Formula, Case, Theory, Remark, Transition-state energy (relative to the separated reactants) [eV], Activation barrier (from the adsorbed state) [eV]
a-HfO₂ with an OH site density of 6.7 sites/nm², "reaction O-[C6H15Si]* + Hf(NMe2)4 → O-Hf(NMe2)3* + [C6H15Si]NMe2 (Hf(NMe2)4 = tetrakis(dimethylamido)hafnium) at a full inhibitor layer of butyl(dimethylamino)dimethylsilane (bound by SiMe2(nBu)(NMe2) + H* → SiC6H15* + C2H7N; 2.5 per nm²), 1.19 nm² cell", HSE06-D3(BJ)//r2SCAN+rVV10, "not checked against measurements; from a constrained structure, not a true saddle; one patch of a glass that a learned potential made", 3.54, 4.37